| compound | space group | functional | theoretical largest Eg near the Fermi energy [eV] | theoretical energy gap between occupied and unoccupied states [eV] | observed |
|---|---|---|---|---|---|
| wurtzite GaN | P63mc | r2SCAN | 2.262 | 2.262 | band gap 3.4 eV (hexagonal) |